Calculated properties

r2SCAN+U run on Sr3NiRhO6 [R-3c] finished: gap slope with pressure = -7.1 meV/GPa, calculated gap slope with log volume = 0.85 eV, calculated least direct gap slope with log volume = 0.79 eV, log moment slope with log volume = 0.46, hydrostatic bulk modulus = 119 GPa